At the r2SCAN+rVV10 level, W<sub>3</sub>MoO<sub>12</sub> in Pmmm (-0.8% (010) biaxial strain) (remark: doubtful) shows an effective mass of electrons of 0.24 m_e.
At the DFT (r2SCAN) level, FeNi<sub>4</sub>In<sub>5</sub> in P4/mmm (remark: doubtful) shows a spin polarization around the Fermi energy of -24.52 %.
According to DFT (LDA), Ca<sub>2</sub>HfTiO<sub>6</sub> in P4/mbm (remark: doubtful: it includes the strain energy of another functional's geometry) has an energy relative to the I4/m ordering of 5.583 meV atom⁻¹.
At the CHGNet 0.3.0 (machine-learned potential) level, Fe<sub>2</sub>Co<sub>3</sub> in P3m1 (-2% uniaxial deformation along [0001]) shows a V/N of 10.7 Å³/atom.
At the DFT (LDA) level, Si<sub>2</sub>CGe in Cm (-1.5% (001) biaxial strain) shows a DOS within ~0.4 eV of E<sub>F</sub> of 0.145 states/eV per atom.
At the rev-vdW-DF2 level, SnMoS4 in Cm shows a computed E<sub>gap</sub> of 0.00 eV.
According to DFT (r2SCAN), Ge<sub>3</sub>Si in P2<sub>1</sub>/m (-2% (001) biaxial strain) has a softest optical mode frequency at q = 0 (negative if unstable) of 42.94 1/cm.
According to r2SCAN+D3(BJ), Al<sub>2</sub>TeS<sub>4</sub> in C2/m has a direction-averaged hole mass m<sub>h</sub> (harmonic mean) of 0.923 m_e, an isotropic shear modulus μ (Hill approximation) of 16.02 GPa, a Young's modulus (Voigt–Reuss–Hill average) of 38.68 GPa and a Hill-averaged Poisson ratio of 0.207.
At the RS-DDH level, CaBiSbB<sub>2</sub>O<sub>7</sub> in R3 shows a computed direct band gap of 4.518 eV.
At the DFT (r2SCAN) level, MgCd<sub>2</sub>Zn<sub>2</sub>O<sub>5</sub> in I-4m2 (+0.8% (001) biaxial strain) shows a V/N of 13.6 Å³/atom.
According to r2SCAN+rVV10, C<sub>6</sub>H<sub>6</sub>N<sub>2</sub>O<sub>2</sub>S in P-1 (remark: doubtful) has a direction-averaged hole mass m<sub>h</sub> (harmonic mean) of 5.896 m_e.
At the RS-DDH level, CsNbCl6 in F-43m shows a computed E<sub>gap</sub> of 5.29 eV.